Simulation summary

ωB97X-D3(BJ) run on gas-phase reaction Hf(CH3)2Cp2 + SiH3NHSiH3 → Hf(N(SiH3)2)(CH3)2Cp + CpH, second reactant: a molecular model of an imide bridge; surface modeled: silicon nitride finished: Δ‡S at 298 K and 1 bar (singlet PES, referenced to separated reactants) = -208.4 J/(mol K), zero-point energy correction to the activation enthalpy from separated reactants (singlet pathway) = -7.0 kJ/mol
RPBE on r2SCAN geometries run on titanium silicon carbide (P63/mmc), Cu_{C} defect (remark: not checked against measurements) finished: solution energy of Cu relative to bulk Cu and diamond = 4.63 eV
PBE0-D3(BJ) run on gas-phase reaction Fe(CO)4(PH3) → Fe(CO)4 + PH3 finished: Fe-P bond length to the leaving ligand in the reactant = 2.198 Å, total WMBO to the leaving ligand = 0.51, relaxed force constant of the bond that breaks = 175 N/m, net Bader charge on the leaving group in the reactant = 0.22 e, electronic dissociation energy to unrelaxed fragments = 228 kJ/mol
r2SCAN ΔSCF run on alpha-quartz silica, P_{Si}–N_{O} center, charge 0, atom: N with 1 P at 1.52 Å and 1 Si at 1.65 Å, part of the defect (remark: such values missed their lab check) finished: N 1s core-level shift with respect to N_O in the -1 charge state = 2.52 eV, initial-state term of ΔE_B(N 1s) (reference: N on the O site, defect charge -1) = 2.32 eV, final-state contribution to the N 1s core-level shift relative to N on the O site in charge state -1 = 0.20 eV
HSE06 run on interstitial F in amorphous In-Zn oxide (In:Zn = 2:1), at a site where it rests at charge -1 as a fluoride ion, with F bonded to In at 2.15 Å, In at 2.29 Å, Fermi level at the conduction band minimum, against ½F2 (remark: a learned potential made the glass; not checked against measurements; one site in one model) finished: formation energy in charge state -1 = -3.20 eV
scalar-relativistic MP2 run on an isolated pair of neutral C and Pd atoms, lowest electronic state found, head-on collision, by centre-of-mass energy (remark: not checked against measurements) finished: internuclear separation at closest approach for E = 1000 eV = 0.4085 Å, internuclear separation at closest approach for E = 3000 eV = 0.2636 Å
r2SCAN+rVV10 run on one Li atom on suspended single-layer 1H-WS2 with two adjacent S2 double vacancies, each an empty column (remark: this method missed its lab check) finished: binding strength at the deepest site, measured from the isolated atom (positive if bound) = 2.77 eV, energy at the most stable site relative to bulk Li = -1.15 eV, most favorable site energy, adatom on the perfect sheet as reference = -1.32 eV
HSE06 on r2SCAN geometries run on amorphous In-Zn oxide (In:Zn = 1:5), O atom (bonded to 1 In and 3 Zn; 3.86 Å from the defect) at an O vacancy holding two H (charge +2; as one H on metal and a hydroxyl; the missing O was bonded to 3 In; nearest metals In at 2.1 Å, In at 2.2 Å, In at 2.9 Å, Zn at 3.5 Å and In at 3.6 Å) (remark: such values missed their lab check; a learned potential made the glass) finished: ¹⁷O C_Q = 1.57 MHz
DD-PBE0 run on an interstitial O2 molecule in amorphous Ga-Zn oxide (Ga:Zn = 1:5), at a site beside a void where it rests at charge 0 as a triplet O2 molecule, with O bonded to Zn at 2.29 Å, and O bonded to Zn at 2.44 Å (remark: a learned potential made the glass; not checked against measurements, and a related check on crystals missed; one site in one model; includes a lasting rearrangement of the glass) finished: effective electron correlation energy (U) = 0.19 eV
PBEsol run on BaRh2P2 (I4/mmm), r2SCAN structure finished: ρ₀λ product along a (constant mean free path approximation) = 12.3 ×10⁻¹⁶ Ω m², (ρ₀λ)_c, constant mean free path = 16.7 ×10⁻¹⁶ Ω m², constant-mean-free-path ρλ (harmonic mean over the three principal axes) = 13.5 ×10⁻¹⁶ Ω m²
rev-vdW-DF2 run on amorphous Al2O3 slab bearing 7.2 OH per square nanometer of surface, band of the bend of OH bonded to two Al (the 4th highest in wavenumber of 6 such; one mode per cell), A_cell = 1.1 nm² (remark: not checked against measurements; one small patch, and a learned potential made the glass) finished: per-cell infrared absorption intensity for light polarized normal to the surface = 44 km/mol
harmonic transition-state theory on r2SCAN+rVV10//rev-vdW-DF2 run on the reaction MoO(NH)Cl2* → MoONCl2* + H* on Mo/N-terminated β-Mo2N(001) (remark: the same calculation in rev-vdW-DF2 missed its lab check on barriers) finished: lg(k_fwd/s⁻¹) at 200 °C = 1.6, lg(k_fwd/s⁻¹) at 300 °C = 3.6, lg(k_fwd/s⁻¹) at 400 °C = 5.0, log10 of the backward rate constant in site⁻¹ s⁻¹ at 300 °C and unit coverages = 3.0
PBE0-D3(BJ) run on gaseous PCl5 finished: smallest P-Cl interatomic distance, central atom to ligand = 2.022 Å, upper end of the range of central P to ligand Cl distances = 2.125 Å, central P atomic charge from intrinsic atomic orbitals = 1.23 e, QTAIM charge on the central P = 2.55 e
r2SCAN run on Mn segregated at the Σ5 (310)[001] symmetric tilt grain boundary in fcc Ir, one solute per 0.94 nm² of boundary area (remark: this method missed its lab check) finished: solute segregation energy to the lowest-energy site from a substitutional site in bulk Ir (negative if bound) = -0.23 eV
harmonic transition-state theory on r2SCAN+rVV10//rev-vdW-DF2 run on reaction Ti(cyclo[CCHCHCHCH])Cl3* → TiCl3* + cyclo[CCHCHCHCH]* on Si-terminated C54-TiSi2(111) (remark: the same calculation in rev-vdW-DF2 missed its lab check on barriers; the surface itself rearranges) finished: log10 of the backward rate constant in site⁻¹ s⁻¹ at 300 °C and unit coverages = 6.3
PBEsol ΔSCF on r2SCAN+rVV10 geometries run on amorphous InGaZnO4 bearing 6.9 OH groups per square nanometer, C atom (bonded to 3 H and Al; C-Al 1.95 Å) of intact adsorbed AlMe2Cl, coverage 0.86 × 10¹⁴ cm⁻² (remark: not checked against measurements; one small patch, and a learned potential made the glass; the surface is metastable, as it has a lower form; a bond of the surface opens) finished: ΔE_B(C 1s) relative to gaseous Me2AlCl (reference C bound to 3 H and Al) = -1.78 eV